First-principles data

| compound | symmetry | method | VB1–VB2 splitting in the spin channel of the VBM [eV] |
|---|---|---|---|
| CsGd2F7 | Cmmm | r²SCAN | 0.00 |
| CuRuTaO₆ | P4₂nm | r²SCAN | 0.05 |
| PbOsF₆ | P1̄ | r²SCAN | 0.57 |
| CaMo2O4 | Pnma | r2SCAN+U | 0.00 |